First-principles data

Task: estimate the TPSS result for Mn5Pt (P-62m, #189).
Answer: density of states within about 0.2 eV of the Fermi energy 1.262 states/eV per atom

Task: estimate the DFT (r2SCAN) result for MoWSi4 (P4/nmm) (+1% biaxial strain in the (001) plane).
Answer: strain perpendicular to the (001) plane -0.322 %

Task: estimate the PET-OMat-S (machine-learned potential) result for Sc2Rh4ZnPb (R-3m, #166).
Answer: bulk modulus 144 GPa

Task: estimate the hybrid DFT (HSE06) result for tellurium disulfide (P4_12_12, #92).
Answer: calculated smallest valence-to-conduction band gap at the same k-point 1.947 eV and median photon energy of the optical transitions 3.944 eV

Q: What does DFT (LDA) give for CrAlF6 (P4/mmm, #123) (ordering with P4/mmm symmetry, 33% of pairs unlike)?
A: The magnetization M is 0.38 μB per atom.

Q: What does DFT (PBEsol) give for CsRb3P2Br10 (Pmm2) (remark: doubtful)?
A: The conduction-band effective mass is 0.63 m0.

Q: What does PBEsol+DMFT give for V4CrCo3 (P4/mmm, #123) ((001)-plane biaxial strain: +1%)?
A: The largest persistent d-electron local moment in the paramagnet is 0.776 μB, the instantaneous d-shell moment (maximum over sites) is 1.959 μB and the QP mass enhancement is 1.893.

Q: What does OFR2 give for KLuO2 (P6_3/mmc, #194)?
A: The directional harmonic mean hole mass ⟨1/mh*⟩⁻¹ is 1.280 m0.

Q: What does DFT (PBEsol) give for RhCu3Pd2 (P4/mmm, #123)?
A: The magnetization M is 0.09 μB per atom.

Task: estimate the MACE-MPA-0 (machine-learned potential) result for La3Hg3Bi4 (I-43d, #220).
Answer: polycrystalline P-wave velocity 2.582 km s⁻¹, polycrystalline transverse sound velocity 1.162 km s⁻¹ and θD from elastic constants 124.6 K

Task: estimate the DFT (PBEsol) result for Y3GaO6 (Cmc2_1, #36) (at a pressure of 5 GPa).
Answer: volume per atom 12.6 Å³ per atom

Task: estimate the DFT (r2SCAN) result for La3CuHfSe7 (P6_3, #173).
Answer: E_form -1.87 eV/atom

Q: What does MACE-MPA-0 (machine-learned potential) give for CrPt4 (P-1, #2)?
A: The Voigt–Reuss–Hill shear modulus is 84.19 GPa, the Young's modulus E in the Hill approximation is 224.9 GPa, the polycrystalline Poisson's ratio ν (Hill average) is 0.336, the polycrystalline P-wave velocity is 4.319 km s⁻¹, the polycrystalline transverse sound velocity is 2.148 km s⁻¹ and the θD from elastic constants is 290.0 K.

Task: estimate the vdW-DF-cx result for Mg2CdZnO4 (P3m1, #156) (+2.4% biaxial strain in (0001), no Poisson relaxation).
Answer: directional harmonic mean hole mass ⟨1/mh*⟩⁻¹ 0.899 m0, energy relative to the unstrained structure 11.47 meV atom⁻¹ and mean biaxial stress (tension positive) 5.584 GPa

Task: estimate the DFT (PBEsol) result for Ag2HgSnSSe3 (Cm, #8).
Answer: lattice constant a 8.341 Å, b lattice parameter 8.456 Å, c-axis lattice parameter 7.293 Å, density ρ 6.307 g cm⁻³, avg. NN distance rNN 2.518 Å and lattice angle β of the conventional cell 124.6 deg

Task: estimate the rSCAN result for NaTlMnH6 (F-43m, #216) (remark: not the ground state).
Answer: largest on-site spin moment 2.959 μB

Task: estimate the MACE-MPA-0 (machine-learned potential) result for IrPtCo3Al5 (P4mm).
Answer: volume per atom 12.6 Å³ per atom

Q: What does DFT (PBEsol) give for Mg2RuH6 (Fm-3m, #225) (-1% axial strain in the [111] direction)?
A: The conduction-band effective mass is 0.71 m0.

Q: What does DFT (r2SCAN) give for Mg3YTe4 (Cmmm) (+3% biaxial strain in the (001) plane)?
A: The reflectivity R(λ = 589 nm) is 19.61 %, the n(589 nm) is 2.571, the k (589 nm) is 0.202, the n(193 nm) is 1.327 and the k (193 nm) is 2.301.

Q: What does hybrid DFT (HSE06) give for BaTa2S6 (C2/m, #12)?
A: The calculated Eg is 2.00 eV.

Task: estimate the hybrid DFT (HSE06) result for VNi4S4 (I-42m, #121).
Answer: density of states within about 0.2 eV of the Fermi energy 0.592 states/eV per atom

Q: What does DFT (r2SCAN) give for Mg2BeCd3Se6 (P3m1, #156)?
A: The θD from elastic constants is 207.9 K.

Task: estimate the HSE06+D3 result for C18H14O2Se2 (P-1, #2).
Answer: lattice constant a 3.948 Å, b lattice parameter 10.08 Å, c-axis lattice parameter 10.89 Å, density ρ 1.765 g cm⁻³, avg. NN distance rNN 1.172 Å and smallest first-neighbour distance of carbon 1.083 Å

Q: What does BEEF-vdW give for beta-oxygen?
A: The largest on-site spin moment is 0.821 μB.